Calculated properties

| Crystal | System | Functional | Remark | Result |
|---|---|---|---|---|
| α-cristobalite SiO2(101) surface with 4.9 single silanol groups per nm² | band of the antisymmetric Al-Cl stretch of Cl bonded to Al (mixed with the Al-O stretch of OH bonded to Al and Si; one mode per cell) at the reacting site after the step O-SiMe3* + AlCl3 → O-AlCl2* + SiMe3Cl (earlier: SiMe3(NMe2) binds at O-H and loses NMe2 as HNMe2), 1.6 nm² cell | rev-vdW-DF2 | the product may have lower forms | average length of the stretching bonds 2.137 Å |
| amorphous InGaZnO4 surface carrying 6.9 × 10¹⁴ OH/cm² | band of the O-H stretch of OH bonded to Ga and In (one mode per cell) at the reacting site before the step O-SiH2(NEt2)* + H2O → O-SiH2(OH)* + HNEt2 (earlier: SiH2(NEt2)2 binds at O-H and loses NEt2 as HNEt2), 1.2 nm² cell | rev-vdW-DF2 | one small patch, and a learned potential made the glass | average length of the stretching bonds 0.973 Å |
| otherwise H-passivated (110) surface of Si | band of the Ge-Cl stretch of Cl bonded to Ge (one mode per cell) at the reacting site after the step SiH2Cl2(g) → SiH2Cl* + Cl* (at two bonded surface atoms (bare Ge and bare Ge)), 1.3 nm² cell | rev-vdW-DF2 | the product may have lower forms | average length of the stretching bonds 2.228 Å |
| β-Si3N4(0001) with 6.0 OH/nm² and 6.0 NH/nm² | band of the Si-O stretch of OH bonded to Si (the higher in wavenumber of 2 such; one mode per cell), 1.5 nm² cell | r2SCAN+rVV10 | - | average length of the stretching bonds 1.632 Å; Cartesian spring constant between the bonded atoms along the internuclear axis 26.0 eV/Å²; weight of the assigned motion in the band 77 % |
| amorphous HfO2 surface carrying 6.7 × 10¹⁴ OH/cm² | band of the O-H stretch of OH bonded to two Hf (one mode per cell) at the reacting site before the step O-H* + HfCl4 → O-HfCl3* + HCl, 1.2 nm² cell | GGA-PBEsol | one small patch, and a learned potential made the glass | average length of the stretching bonds 0.972 Å |
| pristine Mo(110) slab | band of the W-C stretch of C bonded to three Mo, O and W (one mode per cell) at the reacting site after the step W(CO)6 → W(CO)5* + CO*, 1.1 nm² cell | GGA-PBEsol | the product may have lower forms | average length of the stretching bonds 2.130 Å |
| O/Ru(0001) at θ = 1/4 ML, hcp hollow sites, (2×2) | band of the antisymmetric C-H stretch of CH3 bonded to three Ru (one mode per cell) at the reacting site after the step AlMe3 → AlMe2* + Me*, 1.0 nm² cell | GGA-PBEsol | the product may have lower forms | average length of the stretching bonds 1.111 Å |
| hydroxylated alpha-Al2O3 (0001) carrying 15.3 × 10¹⁴ bridging OH/cm² | band of the symmetric C-H stretch of CH2 bonded to two C (one mode per cell) at the reacting site after the step Ru(chd)(CO)3 → Ru(chd)(CO)2* + CO (chd = 1,3-cyclohexadiene), 1.4 nm² cell | GGA-PBEsol | the product may have lower forms | average length of the stretching bonds 1.108 Å |